When Hg3TeSe2 (space group Cc) is calculated with Meep, on r²SCAN+rVV10, the WGP ER (λ = 365 nm) is 15.2 dB and the pass-axis transmittance of the wire grid at 365 nm is 69 %.
When GaAlSb2 (space group I-42d) is calculated with r²SCAN+rVV10 with independent particles and G0W0's gap, at long wavelengths, the Δn(ω→0) in the IPA is 0.009 and the static refractive index in the independent-particle approximation is 3.37.
We ran hybrid DFT (HSE06) on Tl2SnBr6 (space group Fm-3m) and found that its calculated band gap is 2.17 eV.
We ran DFT-PBEsol on triclinic CaGa3AlThN6 (space group #1) and found that its E_f is -0.95 eV atom⁻¹.
We ran DFT (r2SCAN) on the (102) surface plane of tetragonal SrCaF (space group #129) and found that its γ_surf is 0.38 J/m².
We ran DFT (r2SCAN) on monoclinic Cs7Ag4 (space group #12) (spin-orbit: if heavy) and found that its logarithmic moment ω_log of the Eliashberg spectral function at the r2SCAN level, after any spin-orbit correction is 3.1 meV and its electron–phonon coupling constant times mean square phonon energy is 4 meV².
When monoclinic Ba2Y2ZrTiN6 (space group #5) is calculated with HSEsol, the calculated band gap is 2.42 eV.
When MnFeNi6 (space group P4/mmm) is calculated with phonons alone in PBEsol, with the spins held in order, at 300 K, the ρph(300 K) is 3.04 micro-ohm cm and the phonon-limited electron mean free path at 300 K is 45.0 nm.
When hexagonal MgZnSn3O8 (space group #186) is calculated with hybrid DFT (HSE06), the volume per atom is 12.1 Å³/atom.
We ran hybrid DFT (HSE06) on cubic Mg2MoO4 (space group #227) and found that its calculated band gap is 2.57 eV.
We ran r²SCAN+rVV10 on Ba4PbBi3O12 (space group R-3) and found that its magnetic moment is 0.00 μ_B/atom.
When Sr2W2O7 (space group C2/c) is calculated with r²SCAN+U, the magnetic moment is 0.18 μ_B/atom.